Calculated properties

When an O atom (bonded to 1 In, 1 Ga and 1 Zn at 1.85 to 2.17 Å) in low-density amorphous InGaZnO$_4$ (5.53 g/cm³) (no defects, quench #1) is calculated with r²SCAN (remark: such values missed their lab check; a learned potential made the glass), the oxygen-17 quadrupolar coupling C_Q is 3.82 MHz and the EFG asymmetry parameter η is 0.42.